r2SCAN with HSE06 band edges run on Bi3Cd on amorphous Al2O3 (remark: a learned potential made the glass; doubtful) finished: Schottky barrier to the valence band = 4.066 eV
r2SCAN with HSE06 band edges run on amorphous HfO2 with a crystalline Zr metal gate, interfacial oxygen 4.5 nm⁻² (remark: a learned potential made the glass; doubtful) finished: Schottky barrier to the valence band = 4.349 eV
r2SCAN with HSE06 band edges run on amorphous HfO2 with a largely disordered Ti3Ba metal gate, interfacial oxygen 4.5 nm⁻² (remark: a learned potential made the glass; doubtful) finished: Schottky barrier to the valence band = 4.601 eV
r2SCAN with hybrid band edges run on 4H-SiC–amorphous B0.8Si0.2O1.6 interface (remark: a learned potential made the glass) finished: valence-band offset ΔEv (barrier for holes) = 3.493 eV
r2SCAN with HSE06 band edges run on amorphous Al2O3 with a crystalline Rh metal gate, interfacial oxygen 7 nm⁻² (remark: a learned potential made the glass; doubtful) finished: Schottky barrier to the valence band = 2.134 eV
r2SCAN with HSE06 band edges run on amorphous HfO2 with a Pb3Pt metal gate (remark: a learned potential made the glass; doubtful) finished: Schottky barrier to the valence band = 3.669 eV
r2SCAN with HSE06 band edges run on amorphous Al2O3 with a crystalline TaN metal gate, interfacial oxygen 7 nm⁻² (remark: a learned potential made the glass; doubtful) finished: Schottky barrier to the valence band = 2.537 eV
r2SCAN with hybrid band edges run on GaN–amorphous Y0.8Ti0.2O1.16N0.29 interface (remark: a learned potential made the glass) finished: valence-band offset ΔEv (barrier for holes) = -0.194 eV
r2SCAN with hybrid band edges run on 4H-SiC–amorphous BO1.29N0.14 interface (remark: a learned potential made the glass) finished: valence-band offset ΔEv (barrier for holes) = 2.835 eV
r2SCAN with hybrid band edges run on GaN–amorphous Hf0.7Y0.3O1.35N0.34 interface (remark: a learned potential made the glass) finished: valence-band offset ΔEv (barrier for holes) = 0.339 eV
r2SCAN with hybrid band edges run on GaN–amorphous Sn0.6Si0.4O2 interface (remark: a learned potential made the glass) finished: valence-band offset ΔEv (barrier for holes) = 1.833 eV
r2SCAN with HSE06 band edges run on amorphous ZrO2 with a Mn3La metal gate (remark: a learned potential made the glass; doubtful) finished: Schottky barrier to the valence band = 4.356 eV
r2SCAN with hybrid band edges run on amorphous Ta0.6Si0.4O2.3 on GaN (remark: a learned potential made the glass) finished: valence-band offset ΔEv (barrier for holes) = 1.401 eV
r2SCAN with HSE06 band edges run on amorphous ZrO2 with a crystalline NbZrC2 metal gate (remark: a learned potential made the glass; doubtful) finished: Schottky barrier to the valence band = 3.766 eV
r2SCAN with HSE06 band edges run on Mn3Co on amorphous SiO2 (remark: a learned potential made the glass; doubtful) finished: Schottky barrier to the valence band = 4.932 eV
r2SCAN with HSE06 band edges run on amorphous SiO2 with a BiRu metal gate (remark: a learned potential made the glass; doubtful) finished: Schottky barrier to the valence band = 5.325 eV